Simulation summary

r2SCAN predicts that Sr6SnO8 (Fm-3m) has an energy of formation of -2.8 eV per atom. HSE06+D3(BJ) predicts that CH7F5N6O2S (P-1) has a computed smallest direct gap of 5.152 eV.